Calculated properties

O3 adsorbed on Ir(211)
functional: optB88-vdW//rev-vdW-DF2
remark: the same calculation in rev-vdW-DF2 missed its lab check on binding energies; a stray imaginary mode, so a lower structure may lie near; some starts fell apart, so it may be short-lived
Gibbs free energy change on adsorption (harmonic) at 200 °C and 10 Pa: -2.51 eV
Gibbs free energy change on adsorption (harmonic) at 300 °C and 10 Pa: -2.28 eV
Gibbs free energy change on adsorption (harmonic) at 400 °C and 10 Pa: -2.06 eV

pair of neutral S and Ti atoms in vacuum, lowest electronic state found, spin-unrestricted
functional: scalar-relativistic MP2
remark: unlike r2SCAN's
number of spin-up minus spin-down electrons with the atoms 0.8 Å apart: 0.00
number of spin-up minus spin-down electrons with the atoms 1.1 Å apart: 0.00
number of spin-up minus spin-down electrons with the atoms 1.2 Å apart: 2
number of spin-up minus spin-down electrons with the atoms 1.3 Å apart: 0.00
number of spin-up minus spin-down electrons with the atoms 1.4 Å apart: 0.00
number of spin-up minus spin-down electrons with the atoms 1.5 Å apart: 0.00